| Formula | Symmetry | Case | Functional | Remark | Surface energy γ [J/m2] | experiment |
|---|---|---|---|---|---|---|
| W | Im-3m, cubic | (110) surface plane, d_slab = 4.5 Å | spline MEAM (force field) | - | 2.82 | W (Im-3m): mean surface energy 2.9 J/m² |
| CoNiAl2 | P21 | (100) surface, 9.1 Å film | PBE | doubtful: it includes the strain energy of another functional's geometry | 1.80 | - |
| Na2CuInP2 | P-4m2, tetragonal | (001) surface plane, d_slab = 7.1 Å | LDA | doubtful: it includes the strain energy of another functional's geometry | 0.36 | - |
| LaY | P-6m2, hexagonal | (11-20) surface plane, d_slab = 5.4 Å | SevenNet-l3i5 (machine-learned potential) | - | 0.54 | - |
| LaIrP | I41md, tetragonal | (110) surface plane, d_slab = 5.8 Å | PET-OMat-S (machine-learned potential) | - | 1.03 | - |
| MgZnSe2 | R3m, rhombohedral | (11-20) surface plane, d_slab = 4.0 Å | PET-OMat-S (machine-learned potential) | - | 0.29 | - |
| Co3Ge2 | P-6m2 | (11-20) surface, 5.8 Å film | PBEsol | - | 1.73 | - |
| Pt2SeTe3 | Cm, monoclinic | (010) surface plane, d_slab = 4.0 Å | PBEsol | - | 0.65 | - |
| zinc-blende InSb | F-43m | (110) surface, 18.4 Å film | PBEsol | - | 0.44 | - |
| Cs2PtC2 | P-3m1, trigonal | (11-20) surface plane, d_slab = 5.8 Å | MACE-MPA-0 (machine-learned potential) | - | 0.13 | - |
| PdAu | R-3m, rhombohedral | (11-20) surface plane, d_slab = 7.1 Å | PET-OMat-S (machine-learned potential) | - | 1.25 | - |
| AlBN2 | R3m, rhombohedral | (11-20) surface plane, d_slab = 8.5 Å | PW91 | doubtful: it includes the strain energy of another functional's geometry | 1.41 | - |
| Ta2O5 | Cmmm, orthorhombic | (010) surface plane, d_slab = 6.6 Å | AM05 | - | 0.75 | - |
| Na2Se3 | Cmc21, orthorhombic | (110) surface plane, d_slab = 5.8 Å | PET-MAD-S 1.6 (machine-learned potential) | - | 0.19 | - |
| iridarsenite (IrAs2) | P21/c | (010) surface, 12.2 Å film | MACE-MPA-0+D3(BJ) (machine-learned potential) | - | 1.78 | - |
| W2MoCrN4 | Cm, monoclinic | (010) surface plane, d_slab = 7.1 Å | PBEsol | - | 2.36 | - |
| Ag | Fm-3m, cubic | (111) surface plane, d_slab = 12.0 Å | PET-MAD-S 1.6 (machine-learned potential) | - | 0.92 | Ag (Fm-3m): mean surface energy 1.14 J/m² (crystal-vapor) |
| CsRbClI | R3m | (11-20) surface, 5.1 Å film | LAK | doubtful: it includes the strain energy of another functional's geometry | 0.19 | - |
| Mg4SiGe | R-3m, rhombohedral | (11-20) surface plane, d_slab = 9.0 Å | PBEsol | doubtful: it includes the strain energy of another functional's geometry | 0.83 | - |
| face-centered cubic Sn | - | (110) surface plane, d_slab = 5.1 Å | BLYP | doubtful: it includes the strain energy of another functional's geometry | 0.03 | Sn (I41/amd): mean surface energy 0.685 J/m² (at the melting point) |
| Sn3CGe2 | P3m1, trigonal | (11-20) surface plane, d_slab = 6.1 Å | PBEsol | - | 0.41 | - |
| stishovite (SiO2) | P42/mnm, tetragonal | (110) surface plane, d_slab = 5.9 Å | PET-OMat-S+D3(BJ) (machine-learned potential) | - | 1.28 | SiO2 (amorphous): mean surface energy 0.259 J/m² (296 K, surface in air, HF solution calorimetry) |
| MgSnCS | R3m, rhombohedral | (11-20) surface plane, d_slab = 5.7 Å | r2SCAN | doubtful: it includes the strain energy of another functional's geometry | -0.21 | - |
| SnO2 | I4/m, tetragonal | (100) surface plane, d_slab = 16.2 Å | PBE | - | 0.77 | - |